Computed values

Task: estimate the r²SCAN+rVV10 result for layered hexagonal (held flat) AlN with Lu on 8.33% of the cation sites (clamped to the wurtzite phase's (0001) plane at +3% biaxial strain, one quasi-random Al44Lu4N48 cell).
Answer: mean Bader net atomic charge on aluminum 2.52 e, mean Bader net atomic charge on lutetium 1.91 e and mean Bader net atomic charge on nitrogen -2.47 e

Task: estimate the r²SCAN+rVV10 result for Pbcn-phase Hf0.5Zr0.5O2 with Al and Ta substituting 12.5% and 12.5% of the cations, respectively (σ = 0, single SQS configuration, Hf12Zr12Al4Ta4O64).
Answer: mean Bader net atomic charge on aluminum 2.60 e, mean Bader net atomic charge on hafnium 2.73 e, mean Bader net atomic charge on zirconium 2.70 e, mean Bader net atomic charge on tantalum 3.04 e and mean Bader net atomic charge on oxygen -1.37 e

Q: What does r²SCAN+rVV10 give for Zn-Mo co-doped h-BN-like AlN (6.25% Zn, 2.08% Mo of cation sites), constrained to be planar (σ = 0, single SQS configuration, Al44Zn3MoN48)?
A: The mean Bader net atomic charge on aluminum is 2.53 e, the mean Bader net atomic charge on zinc is 1.16 e, the mean Bader net atomic charge on molybdenum is 2.31 e and the mean Bader net atomic charge on nitrogen is -2.44 e.

Task: estimate the r²SCAN+rVV10 result for wurtzite Al0.83Sc0.17N doped with 16.7% Ga on the cation sites (σ = 0, single SQS configuration, Al32Sc8Ga8N48).
Answer: mean Bader net atomic charge on aluminum 2.50 e, mean Bader net atomic charge on gallium 1.65 e, mean Bader net atomic charge on scandium 1.89 e and mean Bader net atomic charge on nitrogen -2.25 e

Task: estimate the r²SCAN+rVV10 result for planar-constrained hexagonal h-AlN with 8.33% of the cations replaced by Gd (wz (0001) in-plane lattice, ε_∥ = +3%, 1 SQS, Al44Gd4N48).
Answer: mean Bader net atomic charge on aluminum 2.52 e, mean Bader net atomic charge on gadolinium 1.84 e and mean Bader net atomic charge on nitrogen -2.46 e

Q: What does r²SCAN+rVV10 give for zinc blende AlN co-doped with 8.33% Mg and 8.33% Zr on the cation sites (σ = 0, single SQS configuration, Al40Mg4Zr4N48)?
A: The mean Bader net atomic charge on aluminum is 2.49 e, the mean Bader net atomic charge on zirconium is 2.26 e, the mean Bader net atomic charge on magnesium is 1.69 e and the mean Bader net atomic charge on nitrogen is -2.40 e.

Q: What does r²SCAN+rVV10 give for w-AlN with 16.7% La on the cation sublattice, ordered as complete columns parallel to c (variable-cell relaxation to zero stress, Al40La8N48 supercell)?
A: The mean Bader net atomic charge on aluminum is 2.48 e, the mean Bader net atomic charge on lanthanum is 1.84 e and the mean Bader net atomic charge on nitrogen is -2.38 e.

Q: What does r²SCAN+rVV10 give for wurtzite AlN doped with 25% Cr on the cation sites (σ = 0, single SQS configuration, Al36Cr12N48)?
A: The mean Bader net atomic charge on aluminum is 2.50 e, the mean Bader net atomic charge on chromium is 1.55 e and the mean Bader net atomic charge on nitrogen is -2.26 e.

Task: estimate the r²SCAN+rVV10 result for wurtzite AlN with Li on 2.08% of the cation sites and Si on 4.17% of the cation sites (stress-free, one quasi-random Al45Si2LiN48 cell).
Answer: mean Bader net atomic charge on aluminum 2.50 e, mean Bader net atomic charge on silicon 3.15 e, mean Bader net atomic charge on lithium 0.87 e and mean Bader net atomic charge on nitrogen -2.49 e

Task: estimate the r²SCAN+rVV10 result for wurtzite AlN with Ca on 8.33% of the cation sites and Zr on 8.33% of the cation sites ((0001) film at -3% biaxial strain, one quasi-random Al40Ca4Zr4N48 cell).
Answer: mean Bader net atomic charge on aluminum 2.50 e, mean Bader net atomic charge on calcium 1.42 e, mean Bader net atomic charge on zirconium 2.28 e and mean Bader net atomic charge on nitrogen -2.39 e

Task: estimate the r²SCAN+rVV10 result for rock salt AlN with Zn on 25% of the cation sites and Ta on 12.5% of the cation sites (stress-free, one quasi-random Al30Zn12Ta6N48 cell).
Answer: mean Bader net atomic charge on aluminum 2.53 e, mean Bader net atomic charge on tantalum 2.64 e, mean Bader net atomic charge on zinc 1.19 e and mean Bader net atomic charge on nitrogen -2.21 e

Q: What does r²SCAN+rVV10 give for Mg and Si co-doped wurtzite AlN (8.33% and 8.33% of cation sites, respectively) ((0001) film, +1% epitaxial strain, one Al40Mg4Si4N48 SQS supercell)?
A: The mean Bader net atomic charge on aluminum is 2.50 e, the mean Bader net atomic charge on magnesium is 1.69 e, the mean Bader net atomic charge on silicon is 3.13 e and the mean Bader net atomic charge on nitrogen is -2.48 e.